- clean GaN(0001)-2×2 with Ga adatoms, band of the symmetric stretch of H bonded to two Ga (mixed with the antisymmetric stretch of H bonded to two Ga; one mode per cell) at the reacting site after the step H2(g) → H* + H* (at an adatom and the nearest rest atom (bare Ga and bare Ga)), slab model with a cell area of 1.0 nm²: DFT (PBEsol) (remark: the product may have lower forms) harmonic normal-mode frequency 1026 cm^-1
- alpha-quartz silicon(IV) oxide, N–C defect pair (N_O–C_O), charge 0, C1 symmetry, local vibrational mode: the highest of 2, in a phonon gap: PBEsol at r²SCAN's lattice (remark: its lab check passed, but had no case like this) mode frequency (harmonic) 950 cm^-1
- ferroelectric orthorhombic hafnium(IV) oxide, O–H defect pair (O_i–H_i), charge +1, at a 3-fold site of O, C1 symmetry, local vibrational mode: the 3rd highest of 4, a bend or wag of H across its bond to O: PBEsol at r²SCAN's lattice (remark: the structure may be metastable in r2SCAN) mode frequency (harmonic) 919 cm^-1
- β-Si3N4(0001) with NH2 and NH coverages of 6.0 and 6.0 nm⁻², gain peak (mostly the bend of NH bonded to two Si) in the infrared difference spectrum (after less before, reacting groups only, field normal to the surface, 20 cm-1 line width) of the step N-H* + SiMe3Cl → N-SiMe3* + HCl, slab model with a cell area of 1.5 nm²: r²SCAN+rVV10 (remark: such values missed their lab check in r2SCAN+rVV10; the product may have lower forms) harmonic normal-mode frequency 1273 cm^-1
- elemental silicon, O–As defect pair (O_i–As_Si), charge +1, Cs symmetry, local vibrational mode: the highest of 2, an asymmetric Si-O-Si stretch: RPBE at r²SCAN's lattice harmonic vibrational frequency (64-site supercell, single k-point) 1076 cm^-1
- 2H-WS2 (space group P63/mmc), interstitial H, 2H polytype, at the measured lattice, charge -1, Cs symmetry, local vibrational mode: the 2nd highest of 4, a bend or wag of H across its bond to S: DFT (PBEsol) mode frequency (harmonic) 721 cm^-1
- Ru(0001) (clean), band of the bend of CH bonded to two C and Ru (the 6th highest in wavenumber of 7 such; 2 modes per cell) at the reacting site after the step aniline → NHPh* + H* (aniline dissociates at a bond to H), slab model with a cell area of 1.0 nm²: r²SCAN+rVV10 (remark: such values missed their lab check in r2SCAN+rVV10; the product may have lower forms) intensity-weighted mean harmonic frequency 880 cm^-1, harmonic wavenumber with deuterium substituted for hydrogen 692 cm^-1
- TiN(111), with a full layer of NH in the places of the next N, band of the skeletal bend at NH bonded to three Ti (mixed with the antisymmetric Ti-N stretch of NH bonded to three Ti; Ti-N stretch of NH bonded to three Ti; 21 modes per cell), 0.9 nm² cell: DFT (PBEsol) (remark: such values missed their lab check in r2SCAN+rVV10; an idealized termination; less sure, as it couples to atoms that were held) intensity-weighted mean harmonic frequency 452 cm^-1
- hydroxylated α-Al2O3(0001), with 15.3 bridging OH per nm², band of the O-H stretch of hydrogen-bonded OH bonded to two Al and Hf (one mode per cell) at the reacting site after the step O-H* + Hf(OMe)4 → O-Hf(OMe)3* + MeOH, 1.4 nm² cell: DFT (PBEsol) (remark: such values missed their lab check in r2SCAN+rVV10; the product may have lower forms) harmonic normal-mode frequency 3449 cm^-1
- gaseous SbH2Cl⁺, doublet, rearranged, cation of: chlorodihydridoantimony: ωB97X-D3(BJ) harmonic vibrational wavenumber (mode 1 of 6, in increasing order) 68 cm^-1, harmonic vibrational wavenumber (mode 2 of 6, in increasing order) 237 cm^-1, harmonic vibrational wavenumber (mode 3 of 6, in increasing order) 520 cm^-1, harmonic vibrational wavenumber (mode 4 of 6, in increasing order) 626 cm^-1, harmonic vibrational wavenumber (mode 5 of 6, in increasing order) 2049 cm^-1, harmonic vibrational wavenumber (mode 6 of 6, in increasing order) 2910 cm^-1
- 4H-SiC (space group P63mc), Mg on Si's site next to interstitial C, 4H polytype, charge 0, C1 symmetry, local vibrational mode: the 2nd highest of 2, an asymmetric Si-C-Si stretch, in a phonon gap: r2SCAN meta-GGA (remark: its lab check passed, but had no case like this; the structure may be metastable in r2SCAN) mode frequency (harmonic) 701 cm^-1, harmonic frequency with ¹³C substituted for ¹²C at the defect C atom 687 cm^-1
- gaseous RuH3⁺, triplet, rearranged, cation of: ruthenium trihydride: ωB97X-D3(BJ) harmonic vibrational wavenumber (mode 1 of 6, in increasing order) 367 cm^-1, harmonic vibrational wavenumber (mode 2 of 6, in increasing order) 737 cm^-1, harmonic vibrational wavenumber (mode 3 of 6, in increasing order) 1102 cm^-1, harmonic vibrational wavenumber (mode 4 of 6, in increasing order) 1879 cm^-1, harmonic vibrational wavenumber (mode 5 of 6, in increasing order) 2210 cm^-1, harmonic vibrational wavenumber (mode 6 of 6, in increasing order) 2760 cm^-1
- hydroxylated monoclinic ZrO2(-111), with 4.5 bridging OH per nm², gain peak (mostly the O-H stretch of OH bonded to two Zr) in the infrared difference spectrum (after less before, reacting groups only, field normal to the surface, 20 cm-1 line width) of the step O-H* + MoO2Cl2 → O-MoO2Cl* + HCl, 1.3 nm² cell: r²SCAN+rVV10 (remark: such values missed their lab check in r2SCAN+rVV10; the product may have lower forms) harmonic normal-mode frequency 3832 cm^-1
- otherwise hydrogen-terminated Ge(110) surface, band of the twist of SiH2 bonded to C and Ge (mixed with the rock of CH3 bonded to Si; one mode per cell) at the reacting site after the step SiH3CH3(g) → SiH2CH3* + H* (at two bonded surface atoms (bare Ge and bare Ge)), slab model with a cell area of 1.4 nm²: r²SCAN+rVV10 (remark: the product may have lower forms) harmonic normal-mode frequency 599 cm^-1, harmonic wavenumber with deuterium substituted for hydrogen 429 cm^-1